## CsCdBiBr6 in P312, No. 149
WC results
remark: doubtful: it relaxed to a cell whose proportions differ from the given one's by over 8%; without LO-TO splitting
ω_max(Γ): 173 cm⁻¹

## Cd5Zn2STe6 in Cm, No. 8
Stillinger-Weber (force field) results
remark: without LO-TO splitting
ω_max(Γ): 395 cm⁻¹

## Cu3SO4F in P-43m
PBEsol results
remark: without LO-TO splitting
ω_max(Γ): 975 cm⁻¹

## RbZnCoH6 in P312, No. 149
SevenNet-0+D3(BJ) (machine-learned potential) results
remark: doubtful: it relaxed to a cell whose proportions differ from the given one's by over 8%; without LO-TO splitting
ω_max(Γ): 1602 cm⁻¹

## W2CoNiAl4 in P4mm, No. 99
PET-OMat-S (machine-learned potential) results
remark: without LO-TO splitting
ω_max(Γ): 359 cm⁻¹

## FeNiAl2 in P4/mmm, No. 123
r2SCAN results
remark: without LO-TO splitting
ω_max(Γ): 405 cm⁻¹

## GaAl2P3 in P3m1, No. 156, +1.6% uniaxial deformation along [0001], cell otherwise fixed
MACE-MPA-0 (machine-learned potential) results
remark: without LO-TO splitting
ω_max(Γ): 425 cm⁻¹

## Mg5MnPt6 in Immm, No. 71
PBEsol results
remark: not the ground state; without LO-TO splitting
ω_max(Γ): 342 cm⁻¹

## C18H14O2S2 in P-1, No. 2, under an applied pressure of 2 GPa
rVV10 results
remark: without LO-TO splitting
ω_max(Γ): 3143 cm⁻¹

## C22H19NOSe in P1, No. 1
MACE-MPA-0+D3(BJ) (machine-learned potential) results
remark: without LO-TO splitting
ω_max(Γ): 3159 cm⁻¹

## Ga7P2As3Sb2 in Cm
PET-MAD-S 1.6+D3(BJ) (machine-learned potential) results
remark: without LO-TO splitting
ω_max(Γ): 361 cm⁻¹

## Cd2Zn3Te2O3 in P1, No. 1
PBEsol results
remark: without LO-TO splitting
ω_max(Γ): 498 cm⁻¹

## ordered In2.5Al0.5N2P in R3, No. 146
PET-OMAD-S (machine-learned potential) results
remark: without LO-TO splitting
ω_max(Γ): 552 cm⁻¹

## Ru2CoAl4 in R-3m, No. 166
PBEsol results
remark: without LO-TO splitting
ω_max(Γ): 351 cm⁻¹

## RaCaScNbO6 in F-43m, No. 216
PET-MAD-S 1.6 (machine-learned potential) results
remark: without LO-TO splitting
ω_max(Γ): 779 cm⁻¹

## K2SrZn2S4 in C2/m
PET-MAD-S 1.6 (machine-learned potential) results
remark: without LO-TO splitting
ω_max(Γ): 323 cm⁻¹